Simulation summary

## Rh₂AgZn₃ (space group Cmmm, no. 65), neutral V_Zn center (14-fold site), 24-atom cell, μ_i = μ_i(pure element)
LDA results
remark: doubtful: it includes the strain energy of another functional's geometry
ΔE_f: 2.62 eV

## Pt₃Cu₅ (space group Cmmm, no. 65), neutral V_Pt center (next to 10 Cu and 2 Pt), 32-atom simulation cell, Pt-rich chemical potentials
PET-OMAD-S (machine-learned potential) results
ΔE_f: 1.50 eV

## Ta₂WMoSe₈ (space group P1, no. 1), neutral V_Ta center (site 1 of 2), 24-atom cell, μ_i = μ_i(pure element)
rVV10 results
ΔE_f: 3.98 eV

## Y₃Cu₂Ga₇ (space group R3̄m, no. 166), neutral V_Ga center (6-fold site), 48-atom cell, μ_i = μ_i(pure element)
HSE06 results
remark: doubtful: it includes the strain energy of another functional's geometry
ΔE_f: 1.48 eV

## SnSi₅Ge₆ (space group P2, no. 3), neutral Siᵢ center, 24-atom cell, μ_i = μ_i(pure element)
HSE06 results
remark: doubtful: it includes the strain energy of another functional's geometry
ΔE_f: 4.40 eV

## In₃Al₄AsSb₆ (space group R3m, no. 160), neutral Cuᵢ center, 42-atom cell, μ_i = μ_i(pure element)
SevenNet-l3i5+D3(BJ) (machine-learned potential) results
ΔE_f: 0.93 eV

## Sr2Pt4CuAl3 (space group P-4m2), neutral Al vacancy (4-fold site), 30-atom cell, from the pure elements
MACE-MPA-0 (machine-learned potential) results
ΔE_f: 1.77 eV

## WMoSn (space group I4/mmm, no. 139), neutral V_Sn center, 30-atom cell, μ_i = μ_i(pure element)
r²SCAN+SOC results
remark: doubtful: it includes the strain energy of another functional's geometry
ΔE_f: 2.25 eV

## Cd₄Zn₃Te₇ (space group Imm2, no. 44), neutral V_Cd center (site 3 of 4), 28-atom cell, μ_i = μ_i(pure element)
PBEsol results
ΔE_f: 2.35 eV

## LaScNi₁₀ (space group Pmmm, no. 47), neutral La_Ni center (site 1 of 5), 24-atom cell, μ_i = μ_i(pure element)
MACE-MPA-0 (machine-learned potential) results
ΔE_f: 1.34 eV

## MgTi₂FeIr₂Ga₂ (space group P4̄m2, no. 115), neutral Ti_Ga center, 32-atom cell, μ_i = μ_i(pure element)
r²SCAN results
ΔE_f: -0.05 eV

## MnPt7 (space group I4/mmm), neutral Mn vacancy, 32-atom cell, Mn-rich
r²SCAN results
ΔE_f: 2.36 eV